Simulation summary

According to DFT (r2SCAN), Al₂Ni₂CoTi (Amm2, #38) (at 8 GPa) has a lattice constant a of 4.013 Å, a lattice constant b of 4.003 Å, a lattice constant c of 8.826 Å, a density of 6.516 g/cm³, a mean distance to the nearest neighbour of 2.391 Å and a shortest distance from Ni to its first shell of neighbours of 2.365 Å.
At the DFT (PBEsol) level, TiSi₂O₆ (C222, #21) shows a lattice constant a of 5.155 Å, a lattice constant b of 9.434 Å, a lattice constant c of 5.826 Å, a density of 2.344 g/cm³ and a mean distance to the nearest neighbour of 1.643 Å.
According to DFT (r2SCAN), Mg2GeSiO6 (Cc) has a lattice constant a of 10.29 Å, a lattice constant b of 8.824 Å, a lattice constant c of 5.387 Å, a density of 3.611 g/cm³, a mean distance to the nearest neighbour of 1.740 Å and a β of the conventional cell of 112.7 °.
In the lab, TiPbO3 (P4mm) shows a = 3.902, c = 4.143 Å (tetragonal perovskite) and a density of 7.78 g/cm³ (ceramic). At the DFT (PBEsol) level, tetragonal TiPbO₃ shows a lattice constant a of 3.876 Å, a density of 7.999 g/cm³, a mean distance to the nearest neighbour of 1.999 Å and a shortest distance from Pb to another atom of 2.509 Å.
According to DFT (PBEsol), NiMnB₂P₂ (Pm, #6) (+2.4% equibiaxial strain in (010)) has a lattice constant a of 4.597 Å, a lattice constant b of 2.940 Å, a lattice constant c of 5.090 Å, a density of 5.034 g/cm³, a mean distance to the nearest neighbour of 2.026 Å and a shortest distance from P to its first shell of neighbours of 1.974 Å.
According to DFT (PBEsol), TiSi₄C₅ (R3m, #160) (-2% equibiaxial strain in (0001)) has a lattice constant a of 3.051 Å, a lattice constant c of 38.98 Å, a density of 3.491 g/cm³, a mean distance to the nearest neighbour of 1.879 Å, a shortest distance from C to its first shell of neighbours of 1.863 Å and a longest distance from C to its first shell of neighbours of 2.059 Å.
According to DFT (PBE), Ga₂BiLaO₆ (P4/mmm, #123) (at 10 GPa) has a lattice constant a of 3.845 Å, a lattice constant c of 7.679 Å, a density of 8.534 g/cm³, a mean distance to the nearest neighbour of 2.078 Å, a shortest distance from Bi to its first shell of neighbours of 2.719 Å and a longest distance from Bi to its first shell of neighbours of 2.720 Å.
According to DFT (PBE), CoIrRuTa (Pmmm, #47) has a lattice constant a of 3.795 Å, a lattice constant b of 3.818 Å, a lattice constant c of 3.870 Å, a density of 15.79 g/cm³ and a mean distance to the nearest neighbour of 2.692 Å.
According to DFT (r2SCAN), V₄CN₃ (P3m1, #156) (uniaxial [112̄0] strain of -0.75%) has a lattice constant a of 3.041 Å, a lattice constant c of 10.83 Å, a density of 4.961 g/cm³, a mean distance to the nearest neighbour of 1.884 Å, a shortest distance from N to its first shell of neighbours of 1.862 Å and a longest distance from N to its first shell of neighbours of 1.944 Å.
At the DFT (PBE) level, ordered Mg₀.₄Zn₀.₆O (R3m, #160) shows a lattice constant a of 3.269 Å, a lattice constant c of 39.93 Å, a density of 4.378 g/cm³, a mean distance to the nearest neighbour of 1.997 Å, a shortest distance from Mg to its first shell of neighbours of 1.986 Å and a longest distance from Mg to its first shell of neighbours of 1.998 Å.
At the DFT (r2SCAN) level, TaRu2IrO8 (Imm2) (at 10 GPa) shows a lattice constant a of 6.360 Å, a lattice constant b of 6.477 Å, a lattice constant c of 6.127 Å, a density of 9.253 g/cm³, a mean distance to the nearest neighbour of 1.945 Å and a mean distance from the Ta site to its 6 nearest neighbours of 1.968 Å.
According to DFT (PBE), TaNbFe4Al2 (R-3m) has a lattice constant a of 4.177 Å, a lattice constant c of 20.46 Å, a density of 8.883 g/cm³ and a mean distance to the nearest neighbour of 2.557 Å.